Calculated properties

Calculations on NbPdBe7 (R-3m) with r²SCAN+rVV10 (remark: the magnetic order is undecided) yield a magnetic moment per atom of 0.0 Bohr magnetons per atom.
Calculations on ScCo₃B₂ (No. 191) with DFT-r2SCAN yield a magnetic moment per atom of 0.0 Bohr magnetons per atom.